Calculated properties

non-crystalline In-Zn oxide of metal composition In:Zn = 2:1, O atom (bonded to 3 In and 1 Zn; 3.04 Å from the defect) at interstitial H (charge -1; as a hydroxyl; nearest metals In at 2.5 Å, Zn at 2.5 Å, In at 2.6 Å, In at 2.7 Å and In at 3.0 Å) by r2SCAN (remark: such values missed their lab check; a learned potential made the glass; it may ionize in a larger cell; metals trap two of the electrons, and in HSE06 such forms are almost never as stable as charge +1) -> nuclear quadrupole coupling constant C_Q of ¹⁷O 3.44 MHz, electric-field-gradient (EFG) asymmetry η 0.63